At the DFT (LDA) level, Na substituting for In in chalcopyrite CuInSe2 (I-42d) (1 in 8) (remark: doubtful: it includes the strain energy of another functional's geometry) shows a substitution energy E_sub of 0.19 eV.
At the hybrid DFT (HSE06) level, a palladium atom occupying a nickel lattice site in Zn3Ni2Sr (P6/mmm, hexagonal) (sublattice concentration 1/12) shows a substitution energy E_sub of -1.16 eV.
At the hybrid DFT (HSE06) level, a zinc atom occupying an aluminum lattice site (site 1 of 5) in Al7AuSr2 (P4mm, tetragonal) (sublattice concentration 1/28) (remark: doubtful: it includes the strain energy of another functional's geometry) shows a substitution energy E_sub of 0.11 eV.
At the DFT (r2SCAN) level, a lead atom occupying an aluminum lattice site (site 2 of 3) in Al5TaTi4 (P4/mmm, tetragonal) (sublattice concentration 1/20) shows a substitution energy E_sub of 1.74 eV.
At the DFT (r2SCAN) level, a carbon atom occupying a nitrogen lattice site (site 2 of 8) in AlGa2In5N8 (P3m1, trigonal) (sublattice concentration 1/24) shows a substitution energy E_sub of 3.16 eV.
At the r²SCAN+rVV10 level, a vanadium atom occupying a hafnium lattice site in TaHfB4 (P6/mmm, hexagonal) (sublattice concentration 1/4) shows a substitution energy E_sub of 1.30 eV.
According to hybrid DFT (HSE06), Cd substituting for Si in alpha-cristobalite SiO2 (P41212) (1 in 8) (remark: doubtful: the cell isn't fully relaxed) has a substitution energy E_sub of 10.95 eV.
According to DFT (r2SCAN), Se substituting for As (next to 1 Al and 3 Ga) in InGaAlAs3 (P3m1) (1 in 12) has a substitution energy E_sub of 0.42 eV.
According to OFR2, a cadmium atom occupying a cobalt lattice site in NiCoY2B2N2 (P-4m2, tetragonal) (sublattice concentration 1/4) (remark: doubtful: it includes the strain energy of another functional's geometry) has a substitution energy E_sub of 2.74 eV.
According to DFT (r2SCAN), a titanium atom occupying an aluminum lattice site (site 3 of 7) in Al7GaSb8 (P3m1, trigonal) (sublattice concentration 1/21) has a substitution energy E_sub of 1.02 eV.
At the rev-vdW-DF2 level, an indium atom occupying a silver lattice site in Ag2Au2Sr (I4/mmm, tetragonal) (sublattice concentration 1/10) (remark: doubtful: it includes the strain energy of another functional's geometry) shows a substitution energy E_sub of -0.40 eV.
At the BEEF-vdW level, Si substituting for Ga in Ba2Pt3Ga (Pmm2) (1 in 4) (remark: doubtful: it includes the strain energy of another functional's geometry) shows a substitution energy E_sub of -0.15 eV.
According to SG4, As substituting for S (site 2 of 4) in Mo3SnS4Se4 (P3m1) (1 in 12) (remark: doubtful: it includes the strain energy of another functional's geometry) has a substitution energy E_sub of 1.50 eV.
At the SevenNet-0 (machine-learned potential) level, F substituting for O in K2Pb2O3 (I213) (1 in 12) shows a substitution energy E_sub of -1.27 eV.
At the DFT (PBEsol) level, Pd substituting for Ni (4-fold site) in Ca2CoNi3As4 (C222) (1 in 9) shows a substitution energy E_sub of -0.24 eV.
At the DFT (r2SCAN) level, a bromine atom occupying a sulfur lattice site (site 3 of 4) in NbHf3S8 (P-3m1, trigonal) (sublattice concentration 1/24) (remark: doubtful: it includes the strain energy of another functional's geometry) shows a substitution energy E_sub of 0.42 eV.